With DFT-r2SCAN, we obtain for rhombohedral Co4ZnSi3 [R3] (-0.8% (0001) biaxial strain) an electronic density of states near the Fermi level (within about 0.2 eV) of 0.235 states/eV per atom, a spin polarization near EF of -26.60 %, a highest spin magnetic moment among all atomic sites of 0.675 μ_B, an energy difference ΔE with respect to the unstrained lattice of 1.942 meV atom⁻¹ and an average in-plane normal stress (+ tensile, − compressive) of -3.519 GPa.

With DFT-r2SCAN, we obtain for trigonal PbGeSi [P-3m1] (+2.4% (0001) biaxial strain, out-of-plane dimension fixed) an electronic density of states near the Fermi level (within about 0.2 eV) of 0.475 states/eV per atom, an energy difference ΔE with respect to the unstrained lattice of 11.80 meV atom⁻¹ and an average in-plane normal stress (+ tensile, − compressive) of 2.623 GPa.

With DFT-PBEsol, we obtain for rhombohedral LaMnO3 [R-3] (remark: not the ground state) an electronic density of states near the Fermi level (within about 0.2 eV) of 0.403 states/eV per atom, a spin polarization near EF of 82.17 % and a highest spin magnetic moment among all atomic sites of 3.938 μ_B. Experimentally, LaMnO3 (orthorhombic, Pnma) has an ordered moment of 3.7 μB (for Mn, 4.2 K).

Calculations on Ba2PtO2F2 [I4/mmm] with DFT-PBEsol yield an electronic density of states near the Fermi level (within about 0.2 eV) of 0.421 states/eV per atom.

Calculations on tetragonal La2Ru2SnSi [P4mm] with DFT-r2SCAN yield an electronic density of states near the Fermi level (within about 0.2 eV) of 0.817 states/eV per atom.

With DFT-PBEsol, we obtain for rutile WO2 (under 1.5 GPa) an electronic density of states near the Fermi level (within about 0.2 eV) of 0.287 states/eV per atom.

With DFT-r2SCAN, we obtain for tetragonal Y5NiSe4 [I4/m] (+1.6% (001) biaxial strain) an electronic density of states near the Fermi level (within about 0.2 eV) of 0.710 states/eV per atom, an energy difference ΔE with respect to the unstrained lattice of 6.051 meV atom⁻¹ and an average in-plane normal stress (+ tensile, − compressive) of 2.354 GPa.

Calculations on rhombohedral TiSnTaS6 [R3] (+0.8% (0001) biaxial strain) with DFT-r2SCAN yield an electronic density of states near the Fermi level (within about 0.2 eV) of 0.201 states/eV per atom.

Calculations on monoclinic Sc2Nb2Fe2SiGe3 [Cm] (-1.5% (100) biaxial strain) with r²SCAN+SOC yield an electronic density of states near the Fermi level (within about 0.2 eV) of 0.633 states/eV per atom.

Calculations on Zr3Ir2PdAl3 [P-62m] (on the lattice of Zr3Co2PdAl3) with WC yield an electronic density of states near the Fermi level (within about 0.2 eV) of 0.404 states/eV per atom.

Calculations on monoclinic WTaSiGe3 [C2] (in the WHfSiGe3 lattice) with DFT-r2SCAN yield an electronic density of states near the Fermi level (within about 0.2 eV) of 0.420 states/eV per atom.

Calculations on rhombohedral Mg2LaWO6 [R3] with DFT-PBEsol yield an electronic density of states near the Fermi level (within about 0.2 eV) of 0.620 states/eV per atom.

Calculations on Mg6Pd2AlGa [Pmm2] (+1% uniaxial strain along [010], other dimensions held) with DFT-PBEsol yield an electronic density of states near the Fermi level (within about 0.2 eV) of 0.362 states/eV per atom and a uniaxial stress σ (positive in tension) of 0.981 GPa.

With DFT-PBEsol, we obtain for Mo2IrCu2Pt3 [Pmm2] an electronic density of states near the Fermi level (within about 0.2 eV) of 0.872 states/eV per atom, a Hill shear modulus of 88.93 GPa, a Young's modulus E in the Hill approximation of 240.6 GPa, a νH of 0.352, a polycrystalline P-wave velocity of 4.924 km s⁻¹ and a transverse sound velocity vt of the polycrystalline aggregate of 2.350 km s⁻¹.

With DFT-r2SCAN, we obtain for trigonal CsMoTeO6 [P312] an electronic density of states near the Fermi level (within about 0.2 eV) of 0.199 states/eV per atom.

With HSEsol, we obtain for hexagonal ZrAu2Al [P6_3/mmc] (-2.4% (0001) biaxial strain) an electronic density of states near the Fermi level (within about 0.2 eV) of 0.434 states/eV per atom.

With DFT (LDA), we obtain for tetragonal CaCuAs [I4_1md] an electronic density of states near the Fermi level (within about 0.2 eV) of 0.298 states/eV per atom.

With LAK, we obtain for monoclinic Hf3Nb2N5 [C2/m] an electronic density of states near the Fermi level (within about 0.2 eV) of 0.280 states/eV per atom.

With HSE06+D3(BJ), we obtain for trigonal FeNiSe [P-3m1] an electronic density of states near the Fermi level (within about 0.2 eV) of 0.219 states/eV per atom, a spin polarization near EF of -77.91 % and a highest spin magnetic moment among all atomic sites of 3.107 μ_B.

With DFT-r2SCAN, we obtain for tetragonal Y2MnNi4As3 [P-4m2] (in the Y2MnNi4P3 lattice) an electronic density of states near the Fermi level (within about 0.2 eV) of 0.499 states/eV per atom, a spin polarization near EF of 7.57 % and a highest spin magnetic moment among all atomic sites of 3.549 μ_B.

With r²SCAN+rVV10, we obtain for Ag2O [R-3m] (+3.6% biaxial strain in the (0001) plane) an electronic density of states near the Fermi level (within about 0.2 eV) of 0.599 states/eV per atom.

Calculations on NbPt3 [Pm-3m] (+0.75% uniaxial strain along [001]) with r²SCAN+SOC yield an electronic density of states near the Fermi level (within about 0.2 eV) of 1.302 states/eV per atom, a mean Fermi velocity ⟨vF⟩ of 2.350 10⁵ m/s, an energy difference ΔE with respect to the unstrained lattice of 0.515 meV atom⁻¹ and a uniaxial stress σ (positive in tension) of 1.418 GPa.

Calculations on orthorhombic Sr2SnBi2 [Immm] with DFT-HSE06 yield an electronic density of states near the Fermi level (within about 0.2 eV) of 0.321 states/eV per atom.

Calculations on monoclinic Ti3Se4 [C2/m] with r²SCAN-L yield an electronic density of states near the Fermi level (within about 0.2 eV) of 0.711 states/eV per atom and a spin polarization near EF of 23.79 %.

Calculations on hexagonal MnWC2 [P6_3/mmc] with MGGAC (remark: doubtful: a missing or small moment may come from starting with too little spin, or none) yield an electronic density of states near the Fermi level (within about 0.2 eV) of 0.417 states/eV per atom.

Calculations on tetragonal CaMoMnP2 [I-4m2] (in the CaCrMnP2 lattice) with DFT-PBEsol yield an electronic density of states near the Fermi level (within about 0.2 eV) of 0.683 states/eV per atom, a spin polarization near EF of -3.63 % and a highest spin magnetic moment among all atomic sites of 2.088 μ_B.

With r²SCAN+rVV10, we obtain for orthorhombic TaCu [Cmme] (in the TaAu lattice) an electronic density of states near the Fermi level (within about 0.2 eV) of 0.807 states/eV per atom and a mean Fermi velocity ⟨vF⟩ of 4.284 10⁵ m/s.

With DFT-PBEsol, we obtain for rhombohedral Pb3Ge5 [R3m] (in the Sn3Ge5 lattice) an electronic density of states near the Fermi level (within about 0.2 eV) of 0.256 states/eV per atom.

With HSE06+D3(BJ), we obtain for monoclinic SnZrSe2Te2 [Cm] (-3.6% (100) biaxial strain) an electronic density of states near the Fermi level (within about 0.2 eV) of 0.161 states/eV per atom.

Calculations on monoclinic HfSnSe4 [C2/m] (in the HfSnS4 lattice) with TM (remark: doubtful) yield an electronic density of states near the Fermi level (within about 0.2 eV) of 0.207 states/eV per atom.

With DFT-HSE06, we obtain for Ti2AlC MAX phase [P63/mmc] (+1% uniaxial strain along [0001]) an electronic density of states near the Fermi level (within about 0.2 eV) of 0.239 states/eV per atom, an energy difference ΔE with respect to the unstrained lattice of 1.280 meV atom⁻¹ and a uniaxial stress σ (positive in tension) of 2.877 GPa.

With r²SCAN+D3(BJ), we obtain for monoclinic Ta2WTe3S3 [Cm] an electronic density of states near the Fermi level (within about 0.2 eV) of 0.226 states/eV per atom.